mTASK gives Al1 Cr2 Fe1 (space group Pmmm) (remark: doubtful) a net magnetic moment of 0.54 μB/atom.